Simulation summary

optB86b-vdW predicts that a bilayer of boron phosphide on MoSSe (S-Mo-Se from the bottom) in AbA Ca stacking (sites lettered from the bottom, anions in capitals, strained to a common lattice) (remark: not checked against measurements; sensitive to the choice of valence shells) has an energy relative to AbA Bc stacking of 45.06 meV per unit cell and a vdW gap d_vdW (atomic plane to atomic plane) of 3.649 Å.